Simulation summary

Ruddlesden-Popper-type Ba₄Hf₃O₁₀, coherently strained (001) film, biaxial ε∥ = 0%, I4/mmm symmetry / r2SCAN+rVV10 (remark: not checked against measurements) / strain energy E_strain relative to the zero-stress cell 0.0 meV per formula unit / mean in-plane stress (positive for tension) 0.0 GPa
perovskite modification of LaLuO₃, coherently strained (110) film, biaxial ε∥ = 0%, P1̄ symmetry / DFT-LDA (remark: not checked against measurements) / strain energy E_strain relative to the zero-stress cell 7.7 meV per formula unit / mean in-plane stress (positive for tension) -0.1 GPa
perovskite NaTaO3, (110) film at +2% biaxial strain, space group Pna21 / r2SCAN+rVV10 (remark: not checked against measurements) / strain energy E_strain relative to the zero-stress cell 33.1 meV per formula unit / mean in-plane stress (positive for tension) 5.1 GPa
perovskite modification of KTaO₃, coherently strained (111) film, biaxial ε∥ = -2%, R3̄m symmetry / r2SCAN+rVV10 (remark: not checked against measurements) / strain energy E_strain relative to the zero-stress cell 62.7 meV per formula unit / mean in-plane stress (positive for tension) -8.1 GPa
perovskite GdScO3, (110) film at -2% biaxial strain, space group Pnma / r2SCAN+rVV10 (remark: not checked against measurements) / strain energy E_strain relative to the zero-stress cell 15.9 meV per formula unit / mean in-plane stress (positive for tension) -2.1 GPa
perovskite (SrTiO₃)_8 containing 4 substitutional Ba at Sr positions, one quasi-random cell, (110) film at 0% biaxial strain, space group Cc / GGA-PBEsol (remark: not checked against measurements; for one orientation of the dopants) / strain energy E_strain relative to the zero-stress cell -0.2 meV per formula unit / mean in-plane stress (positive for tension) 0.1 GPa